First-principles data

| crystal | symmetry | theory | splitting of the top two valence bands [eV] |
|---|---|---|---|
| K2NiF4-type Ca₂GeO₄ | - | r2SCAN meta-GGA | 0.16 |
| triclinic C₁₃H₁₃ClN₄O₆ | P1̄ | r²SCAN+rVV10 | 0.00 |